With r2SCAN meta-GGA, we obtain for Ge5SeS4 (C2/m) a total magnetic moment per atom of 0.00 μB per atom. Calculations on Mg4InSbTe4 (P2_1) with HSE06 hybrid DFT yield a formation energy from the elements of -0.83 eV per atom. Calculations on Ca7Bi2SiO6 (Cmcm) with r2SCAN meta-GGA yield a total magnetic moment per atom of 0.00 μB per atom. With r2SCAN meta-GGA, we obtain for a (10-2) slab of yttrium bismuth oxide (Y3BiO3) (C2/m) (remark: perhaps lowered by a distortion) a surface energy per unit area of 0.80 J/m². With r²SCAN+rVV10, we obtain for a (0001) slab of molybdenum nitride (Mo13N24) (P-6m2) a surface energy per unit area of 1.41 J/m². Calculations on hafnium telluride (Hf5Te2) (I4/mmm) with r²SCAN+D4 yield a K0 of 54 GPa. With r²SCAN+U, we obtain for a neutral O vacancy defect in α-Co2P2O7 (P2_1/c) (O-rich) an energy of formation of 4.38 eV. With r2SCAN meta-GGA, we obtain for copper gold telluride (Cu5Au3Te) (Cmcm) a K0 of 58 GPa. Calculations on a (11-23)-oriented Ti2TaO2N surface (P3_121) with r2SCAN meta-GGA yield a surface energy per unit area of 2.29 J/m². Calculations on the Th-Au-In compound Th2Au2In (P4/mbm) with r2SCAN meta-GGA yield a total magnetic moment per atom of 0.00 μB per atom. With r2SCAN meta-GGA, we obtain for zirconium platinum silicide (ZrPt8Si4) (I4/mmm) a total magnetic moment per atom of 0.00 μB per atom. Calculations on copper cadmium palladium sulfide (Cu3CdPd12S7) (R3m) with r2SCAN meta-GGA yield a formation energy from the elements of -0.34 eV per atom. Calculations on the Mg-Pt compound MgPt3 (P6_3/mmc) with r2SCAN meta-GGA yield a K0 of 202 GPa. Calculations on calcium molybdenum oxide (Ca2Mo3O8) (P6_3mc) with HSE06 hybrid DFT yield a calculated minimum direct energy gap of 2.78 eV, a density ρ of 5.08 g/cc and an energy above the convex hull of competing phases of 20 meV atom⁻¹. Calculations on nickel iridium germanide (NiIrGe2) (Pmn2_1) with r2SCAN meta-GGA yield a total magnetic moment per atom of 0.00 μB per atom. Calculations on the (010) surface of MoIrPt7 (Fmm2) with r2SCAN meta-GGA yield a surface energy per unit area of 1.81 J/m².